First-principles data

* Ca2Ir2Ge in Immm: r²SCAN volume 20.4 Å³/atom
* In2SiTe in I-42d, temperature: 300, bands: hse06, carriers: electrons, doping: 19: strained cells' levels (r2SCAN, without spin-orbit coupling) electrons' deformation potential 6.4 eV
* NiPtO3 in R3c: HSE calculated band gap 2.62 eV
* Na7Sr8Mg9 in P-3m1: r²SCAN bulk modulus 15 GPa
* K3C4S in R-3m, wavelength: 1064, thickness: 10: GGA-PBEsol least plasma energy over polarisations 0.00 eV, ratio of the second-greatest to the greatest of the three principal plasma energies 1, width of the clear window above the lowest plasmon 1.38 eV, reflectance at 1064 nm 66 %, plasmonic quality −ε1/ε2 at 1064 nm 0.64, lightness L* 28
* Rb3Ba2ReO4(AsO4)2 in I41/acd: r2SCAN0 formation energy -2.08 eV/atom
* NiPdCu6Be in I4mm, spin-orbit: if heavy: phonons alone in r2SCAN, at 300 K phonon-limited resistivity at 300 K 3.56 μΩ cm, mean free path of electrons at 300 K in r2SCAN, with any correction for spin-orbit coupling 27.6 nm
* LiGa2PS2 in Cmc21: r2SCANh, of the electrons alone, at long wavelengths birefringence 0.201, refractive index 2.353
* TmNb3O6 in P6322: r2SCAN with the gap of HSE06, with independent particles film's extinction coefficient k at 365 nm 0.97, film's refractive index n at 365 nm 3.33
* spinel CdSc2S4: r2SCAN+rVV10 volume 22.1 Å³/atom
* BeGaAsTe in P3m1: r²SCAN electronic permittivity by r2SCAN 8.99
* NaSc3S4 in R-3m: r2SCAN+rVV10 contrast of the reflectance between polarisations at 633 nm 50 points